Computed values

Within DFT-LDA, Mg2ZrS3O [#8] is found to have an energy of formation of -1.82 eV/atom.